First-principles data

r2SCAN+rVV10 gives YBiSnO6 (P321, trigonal) a volume of 13 Å³ per atom.
DFT-r2SCAN predicts that Sr4HfTiO8 (Cmmm, orthorhombic) has a volume of 14 Å³ per atom.